Calculated properties

Within r²SCAN, a nearest-neighbor B<sub>Ga</sub>–V<sub>Ga</sub> pair in wurtzite GaN (overall spin moment 2 μB when the defect charge is -1, 1 μB when it is -2) (remark: such values missed their lab check) is found to have a ΔE<sub>rel</sub> at q = -1, initial geometry q = -2 of 0.34 eV, a S<sub>HR</sub> in charge state -1, from the geometry of charge state -2 of 7.5, an accepting-mode phonon energy ħΩ for charge state -1, along the -1/-2 configuration coordinate of 33 meV, a ΔE<sub>rel</sub> at q = -2, initial geometry q = -1 of 0.39 eV, a S<sub>HR</sub> in charge state -2, from the geometry of charge state -1 of 8.2 and an accepting-mode phonon energy ħΩ for charge state -2, along the -1/-2 configuration coordinate of 38 meV.
Pt on Si's site next to Sn on Si's site in diamond cubic Si in Fd-3m (net spin 0 μB at charge 0 and 1 μB at charge -1) was studied in DD-r2SCAN (remark: the spin is unsure; such values missed their lab check), where its ΔE<sub>rel</sub> at q = 0, initial geometry q = -1 equals 0.11 eV, its S<sub>HR</sub> in charge state 0, from the geometry of charge state -1 equals 6.4, its accepting-mode phonon energy ħΩ for charge state 0, along the 0/-1 configuration coordinate equals 18 meV, its ΔE<sub>rel</sub> at q = -1, initial geometry q = 0 equals 0.11 eV, its S<sub>HR</sub> in charge state -1, from the geometry of charge state 0 equals 6.2 and its accepting-mode phonon energy ħΩ for charge state -1, along the 0/-1 configuration coordinate equals 17 meV.
Within HSE06, the point defect F<sub>i</sub> in m-HfO<sub>2</sub> (total spin moment of 1 μB in the 0 charge state and 0 μB in the -1 charge state, with a metastable structure in the -1 charge state) (remark: such values missed their lab check) is found to have a ΔE<sub>rel</sub> at q = 0, initial geometry q = -1 of 1.52 eV, a S<sub>HR</sub> in charge state 0, from the geometry of charge state -1 of 51, an accepting-mode phonon energy ħΩ for charge state 0, along the 0/-1 configuration coordinate of 26 meV, a ΔE<sub>rel</sub> at q = -1, initial geometry q = 0 of 1.89 eV, a S<sub>HR</sub> in charge state -1, from the geometry of charge state 0 of 59 and an accepting-mode phonon energy ħΩ for charge state -1, along the 0/-1 configuration coordinate of 29 meV.
The point defect V<sub>O</sub> in alpha-Al<sub>2</sub>O<sub>3</sub> (overall spin moment 0 μB when the defect charge is +2, 1 μB when it is +1) was studied in HISS (remark: such values missed their lab check), where its ΔE<sub>rel</sub> at q = +2, initial geometry q = +1 equals 1.66 eV, its S<sub>HR</sub> in charge state +2, from the geometry of charge state +1 equals 26, its accepting-mode phonon energy ħΩ for charge state +2, along the +2/+1 configuration coordinate equals 56 meV, its ΔE<sub>rel</sub> at q = +1, initial geometry q = +2 equals 1.64 eV, its S<sub>HR</sub> in charge state +1, from the geometry of charge state +2 equals 26 and its accepting-mode phonon energy ħΩ for charge state +1, along the +2/+1 configuration coordinate equals 56 meV.
Within HISS, the point defect Os<sub>Si</sub> in beta-Si<sub>3</sub>N<sub>4</sub> in P6<sub>3</sub>/m (overall spin moment 2 μB when the defect charge is +2, 1 μB when it is +1) (remark: the spin is unsure; such values missed their lab check) is found to have a ΔE<sub>rel</sub> at q = +2, initial geometry q = +1 of 0.59 eV, a S<sub>HR</sub> in charge state +2, from the geometry of charge state +1 of 7.2, an accepting-mode phonon energy ħΩ for charge state +2, along the +2/+1 configuration coordinate of 69 meV, a ΔE<sub>rel</sub> at q = +1, initial geometry q = +2 of 0.62 eV, a S<sub>HR</sub> in charge state +1, from the geometry of charge state +2 of 7.4 and an accepting-mode phonon energy ħΩ for charge state +1, along the +2/+1 configuration coordinate of 71 meV.
Within HSE06, the point defect As<sub>Si</sub> in alpha-quartz SiO<sub>2</sub> (overall spin moment 1 μB when the defect charge is 0, 0 μB when it is -1) (remark: one charge is never the lowest (negative U); such values missed their lab check) is found to have a ΔE<sub>rel</sub> at q = 0, initial geometry q = -1 of 1.57 eV, a S<sub>HR</sub> in charge state 0, from the geometry of charge state -1 of 41, an accepting-mode phonon energy ħΩ for charge state 0, along the 0/-1 configuration coordinate of 32 meV, a ΔE<sub>rel</sub> at q = -1, initial geometry q = 0 of 1.83 eV, a S<sub>HR</sub> in charge state -1, from the geometry of charge state 0 of 44 and an accepting-mode phonon energy ħΩ for charge state -1, along the 0/-1 configuration coordinate of 36 meV.
A nearest-neighbor H<sub>i</sub>–O<sub>i</sub> pair in monoclinic InGaZnO<sub>4</sub> in P2/m (ordered cation arrangement, net magnetization 1 μB (q = +2), 0 μB (q = +1), local-minimum rather than ground-state structure for q = +1) was studied in HISS (remark: the pair isn't bound at some charges; such values missed their lab check), where its ΔE<sub>rel</sub> at q = +2, initial geometry q = +1 equals 1.54 eV and its ΔE<sub>rel</sub> at q = +1, initial geometry q = +2 equals 1.72 eV.
Within r²SCAN, the point defect V<sub>C</sub> in 4H-SiC (quasi-cubic (k) C site, total magnetic moment 1 μB for q = +1 and 0 μB for q = 0, metastable configuration for q = 0) (remark: a lower electronic state was found; such values missed their lab check) is found to have a ΔE<sub>rel</sub> at q = +1, initial geometry q = 0 of 0.68 eV, a S<sub>HR</sub> in charge state +1, from the geometry of charge state 0 of 16, an accepting-mode phonon energy ħΩ for charge state +1, along the +1/0 configuration coordinate of 39 meV, a ΔE<sub>rel</sub> at q = 0, initial geometry q = +1 of 0.62 eV, a S<sub>HR</sub> in charge state 0, from the geometry of charge state +1 of 14 and an accepting-mode phonon energy ħΩ for charge state 0, along the +1/0 configuration coordinate of 41 meV.
Within HSE06, the point defect Os<sub>Zr</sub> in monoclinic ZrO<sub>2</sub> (total spin moment of 1 μB in the -3 charge state and 0 μB in the -4 charge state, with a metastable structure in the -3 charge state) (remark: one charge is never the lowest (negative U); such values missed their lab check) is found to have a ΔE<sub>rel</sub> at q = -3, initial geometry q = -4 of 0.90 eV, a S<sub>HR</sub> in charge state -3, from the geometry of charge state -4 of 21, an accepting-mode phonon energy ħΩ for charge state -3, along the -3/-4 configuration coordinate of 36 meV, a ΔE<sub>rel</sub> at q = -4, initial geometry q = -3 of 0.89 eV, a S<sub>HR</sub> in charge state -4, from the geometry of charge state -3 of 19 and an accepting-mode phonon energy ħΩ for charge state -4, along the -3/-4 configuration coordinate of 38 meV.